BEEF-vdW gives Ag2Ti [P6/mmm, hexagonal] a volume of 18 Å³/atom.
AM05 predicts that Bi2InTlS4 [R-3m, rhombohedral] (m/n superlattice, m = 1, n = 1) has an elastic constant C44 of 34.04 GPa, a Poisson's ratio (Hill average) of 0.275, a longitudinal speed of sound in a polycrystal of 3.392 km/s, a transverse speed of sound in a polycrystal of 1.889 km/s and an elastic Debye temperature of 210.8 K.
PBEsol gives GdPd2In [Fm-3m] (+2% biaxial strain in the (001) plane) a density of states within about 0.2 eV of the Fermi level of 0.593 states/eV per atom, a mean Fermi velocity of 5.878 10⁵ m/s, a spin polarisation near the Fermi level of -2.33 %, a largest spin moment on one atom of 7.001 μB, an energy relative to the unstrained cell of 5.157 meV/atom and a mean in-plane stress, positive in tension of 2.253 GPa.
PBEsol predicts that BaSi2 [P6/mmm, hexagonal] ((11-20) in-plane biaxial strain of -2%) has a theoretical band gap of 0.0 eV. Experiment gives unstrained BaSi2 (phase not stated) a band gap of 1.3 eV (indirect, approximate).